Relaxed structures from a DFT study of these cases:
- an O vacancy with added N near the interface of amorphous HfO2 on amorphous InGa3Zn2O8
- an O vacancy near the interface of amorphous HfO2 on amorphous InGa3Zn2O8

They can include metastable forms and reference structures, such as a clean host or a free molecule. Learned potentials proposed many of the starting structures, and made any amorphous part.

A periodic cell (Ga30Hf40In10O160Zn20), relaxed in r2SCAN:
260
Lattice="11 0 0 0 11 0 0 0 25.96" pbc="T T T"
O 5.998 8.586 0.287
O 0.902 1.321 0.414
O 8.039 0.01 0.493
Ga 1.665 9.282 0.482
O 4.444 5.613 0.637
O 0.316 8.001 0.598
O 4.123 10.736 0.635
Zn 7.31 2.94 0.788
O 9.655 6.038 0.833
O 3.195 8.272 0.969
O 7.18 0.988 1.134
In 10.222 2.595 1.227
O 1.662 5.653 1.425
Zn 5.091 1.22 1.551
O 7.053 5.764 1.565
In 9.724 10.008 1.736
Zn 6.816 7.747 1.915
O 1.009 10.23 1.922
Ga 0.212 6.678 1.989
Zn 5.413 4.743 2.127
Ga 4.318 9.515 2.099
O 5.894 2.881 2.168
Ga 1.456 1.119 2.255
O 8.598 3.535 2.26
O 8.588 8.333 2.283
O 9.863 0.949 2.428
O 3.25 1.63 2.415
Ga 8.71 5.389 2.483
O 0.848 2.964 2.591
In 3.07 6.673 2.671
O 5.037 7.82 2.861
O 5.501 10.798 3.005
O 1.257 7.68 3.166
O 10.437 5.562 3.293
Zn 2.995 3.207 3.498
O 4.055 4.91 3.505
Zn 7.342 2.596 3.563
O 3.18 9.723 3.573
Ga 1.255 9.478 3.792
Zn 3.814 0.495 4.027
Ga 0.319 4.092 3.967
O 10.237 9.655 3.998
O 8.019 6.086 4.117
O 1.213 0.595 4.153
In 8.897 8.034 4.414
Ga 6.66 10.589 4.389
In 10.083 0.816 4.52
Ga 5.244 7.846 4.739
O 6.903 8.819 4.73
O 7.931 0.95 4.775
O 1.897 4.332 4.854
O 3.294 6.983 4.92
O 10.217 3.002 4.994
O 6.535 3.515 5.032
O 3.567 1.988 5.199
Ga 3.485 5.189 5.368
Ga 7.13 5.167 5.446
O 5.703 6.322 5.671
O 1.459 9.262 5.673
O 5.784 0.226 5.916
In 1.813 1.18 6.126
Zn 5.002 2.873 6.154
Ga 2.66 8.082 6.259
O 9.596 7.884 6.386
O 4.508 8.64 6.428
O 10.739 0.334 6.578
Ga 7.397 1.1 6.686
Zn 10.835 9.314 6.718
Ga 10.397 3.412 6.781
O 4.073 4.479 6.954
Ga 4.743 10.342 7.14
O 7.851 5.196 7.173
O 10.478 5.155 7.295
O 0.981 2.649 7.362
Zn 5.649 7.143 7.41
O 3.023 10.978 7.411
O 6.253 2.293 7.542
O 9.015 2.323 7.507
Ga 9.076 6.586 7.58
O 8.261 10.752 7.737
O 2.018 7.359 7.801
Ga 9.842 0.68 8.209
Zn 0.893 5.829 8.319
O 7.362 7.614 8.261
In 7.647 3.614 8.61
O 5.762 10.396 8.645
O 0.379 9.785 8.663
Ga 4.193 4.628 8.876
O 4.552 6.603 8.934
Ga 7.436 9.409 8.852
Ga 2.172 10.295 8.918
Zn 1.735 2.633 9.053
Zn 5.451 1.493 9.178
O 3.752 2.821 9.201
O 10.179 6.897 9.197
Ga 2.851 7.348 9.513
O 3.454 9.144 9.59
O 6.026 4.578 9.703
O 2.353 5.426 9.665
O 1.948 0.739 9.999
O 9.876 1.036 10.048
O 7.167 2.037 10.04
Ga 10.705 8.659 9.997
O 8.941 9.339 10.128
In 6.346 6.646 10.206
O 8.864 4.164 10.42
O 6.429 8.836 10.522
O 1.317 7.828 10.644
Ga 9.556 5.875 10.668
Ga 4.854 9.874 10.668
O 4.885 0.693 10.845
O 1.112 3.107 10.803
Ga 8.268 0.943 11.011
Zn 0.447 0.454 11.13
In 3.322 1.962 11.213
O 8.168 6.869 11.241
Zn 7.142 3.512 11.437
Ga 1.84 4.756 11.447
O 3.557 3.996 11.736
O 10.968 5.323 11.72
Ga 7.968 8.816 11.697
O 5.07 6.678 11.882
O 0.085 9.625 11.91
In 10.2 3.169 11.992
O 7.745 10.691 12.252
O 4.451 9.33 12.374
O 8.27 2.145 12.501
Ga 4.749 5.053 12.537
Ga 1.133 8.07 12.516
O 10.93 1.328 12.826
O 2.13 6.353 12.865
O 2.786 0.95 12.954
O 6.314 4.192 12.982
Zn 5.679 8.069 13.153
O 1.326 3.758 13.333
O 7.568 8.286 13.407
O 10.605 7.407 13.456
Zn 10.361 10.455 13.474
Zn 3.449 10.244 13.605
O 9.739 4.2 13.877
Hf 0.283 5.52 13.884
Hf 7.441 0.856 14.07
Hf 1.509 1.96 14.075
O 2.098 8.637 14.111
O 4.376 5.242 14.417
Zn 8.934 7.465 14.466
O 5.733 2.075 14.704
Hf 3.214 6.916 14.689
O 8.947 10.721 14.766
Hf 5.887 4.062 15.005
O 4.95 7.953 14.968
O 0.591 10.911 15.081
O 6.134 10.649 15.217
O 8.45 2.178 15.377
O 1.74 5.631 15.375
O 2.981 2.374 15.512
O 3.361 10.556 15.521
O 0.296 2.361 15.706
O 7.468 5.08 15.659
O 10.19 5.933 15.687
Hf 9.285 4.061 15.885
Hf 9.962 0.914 16.106
Hf 4.626 1 16.079
O 8.024 7.891 16.121
Hf 1.628 9.512 16.113
Hf 6.225 8.893 16.329
O 2.733 7.659 16.605
O 0.065 8.156 16.677
O 5.518 4.053 17.042
Hf 1.876 3.015 17.143
Hf 0.806 6.26 17.052
O 0.064 4.14 17.178
O 6.017 1.264 17.548
O 5.572 7.23 17.546
O 10.23 10.447 17.488
Hf 9.216 8.597 17.623
O 8.56 4.379 17.843
Hf 6.903 5.647 17.753
O 5.021 9.757 17.835
O 7.594 9.811 17.752
O 3.583 1.917 17.887
O 9.59 1.9 17.91
O 2.26 10.068 17.898
O 2.303 4.842 18.017
Hf 3.777 8.118 18.394
O 1.132 1.736 18.512
O 8.287 6.994 18.661
Hf 5.378 2.873 18.753
O 10.88 5.823 18.897
Hf 10.151 3.704 18.978
O 1.75 7.552 18.997
Hf 6.503 10.963 19.108
Hf 10.182 0.458 19.249
Hf 2.786 0.505 19.274
O 6.232 4.788 19.461
O 10.21 8.569 19.497
O 3.926 6.452 19.639
O 7.042 2.189 19.727
Hf 1.886 5.641 19.894
O 4.753 0.931 19.961
O 3.377 9.43 20.075
O 8.424 10.849 20.066
Hf 9.558 6.696 20.216
O 0.896 10.824 20.178
O 0.867 3.901 20.317
O 4.284 3.425 20.396
O 9.989 2.115 20.467
O 9.095 4.703 20.517
Hf 1.114 8.826 20.48
O 6.243 9.618 20.674
O 2.484 1.586 21.126
Hf 4.815 5.292 21.129
Hf 7.666 3.399 21.217
O 0.435 6.847 21.249
Hf 0.691 2.286 21.549
O 2.741 5.614 21.74
O 8.437 7.604 21.666
Hf 8.164 9.684 21.735
Hf 4.542 9.049 21.834
O 10.268 9.688 21.938
Hf 4.328 1.953 21.959
O 6.746 5.009 22.005
O 5.302 7.124 21.983
O 2.365 8.476 22.109
O 6.392 2.064 22.373
O 4.396 10.907 22.489
O 8.786 2.887 22.832
O 4.41 3.928 22.856
Hf 1.653 6.816 22.999
Hf 7.081 6.821 23.006
O 0.686 3.47 23.148
O 6.765 8.949 23.119
O 0.488 1.01 23.29
O 8.477 10.928 23.441
O 0.271 8.192 23.808
Hf 10.796 10.174 23.787
O 3.358 1.606 23.967
O 8.649 5.534 24.044
O 4.223 8.785 24.037
Hf 7.414 1.698 24.058
Hf 9.926 4.013 24.127
O 0.296 5.789 24.378
O 5.805 6.082 24.513
O 6.065 0.21 24.636
O 2.898 6.297 24.567
Hf 3.996 10.746 24.563
Hf 1.54 2.15 24.726
Hf 4.62 4.328 24.771
O 8.005 7.646 24.844
O 1.821 10.205 24.845
Hf 7.386 9.627 25.035
O 6.167 3.126 25.084
Hf 10.012 7.302 25.158
O 8.852 2.688 25.363
O 2.798 3.69 25.361
O 9.595 9.517 25.359
Hf 4.449 7.388 25.519
O 0.236 3.672 25.672
Ga 1.628 5.103 25.672
Zn 7.51 5.815 25.694
